{"compound": "Ba2AgIn3Sn4", "space_group": "P-4m2", "system": "neutral In vacancy (4-fold site), 30-atom cell", "method": "r²SCAN+SOC", "N(E) within ~0.4 eV of EF [states/eV per atom]": 0.332}
{"compound": "orthorhombic ordered Ba0.5Sr0.5Ga2O4", "space_group": "Imm2", "system": "V_O^0 (site 1 of 3), 28-atom supercell, referenced to the pure elements", "method": "MACE-MPA-0+D3(BJ) (machine-learned potential)", "formation enthalpy [eV]": 4.35}
{"compound": "rhombohedral C4HfV3", "space_group": "R-3m", "method": "HSE12s", "N(E) within ~0.2 eV of EF [states/eV per atom]": 0.378}
{"compound": "cadmium monoxide (CdO)", "system": "(110) film, roughly 11 angstroms thick", "method": "LDA", "remark": "doubtful", "WF [eV]": 5.21}
{"compound": "tetragonal RhRuSi2Sr2", "space_group": "P-4m2", "system": "B_i^0, 24-atom supercell, referenced to the pure elements", "method": "PBEsol", "formation enthalpy [eV]": 1.15}
{"compound": "tetragonal AlCaGa5Ir", "space_group": "P4mm", "method": "SevenNet-0 (machine-learned potential)", "polycrystalline transverse sound velocity [km/s]": 1.302, "ΘD (elastic) [K]": 164.0}
{"compound": "tetragonal SiTaTi", "space_group": "P4/nmm", "system": "(100) facet, 10.7 Å slab", "method": "HSE06", "calculated band-gap energy [eV]": 0.00}
{"compound": "CaMnF6", "space_group": "Fm-3m", "method": "SCAN", "max. atomic spin moment ms [Bohr magnetons]": 2.683}
{"compound": "InGa6Sb7", "space_group": "P1", "method": "r2SCAN", "cell length a [angstrom]": 6.189, "lattice parameter b [angstrom]": 7.585, "lattice parameter c [angstrom]": 9.787}
{"compound": "cubic AlFeHfRh", "space_group": "F-43m", "system": "(110) facet, 8.6 Å slab", "method": "HSE06", "remark": "doubtful", "WF [eV]": 4.19}
{"compound": "tetragonal Ni2P2Tb", "space_group": "I4/mmm", "system": "(100) facet, 5.7 Å slab", "method": "PBEsol+SOC", "magnetic moment per atom [μ_B/atom]": 1.18}
{"compound": "MgTiZn2", "system": "(110) film, ~9 Å thick, outermost Mg replaced by Ag", "method": "PBEsol", "WF [eV]": 4.38}